First-principles data

We ran r2SCANh on zero-dimensional perovskite Cs4PbBr6 (R-3c) and found that its formation energy is -1.83 eV/atom.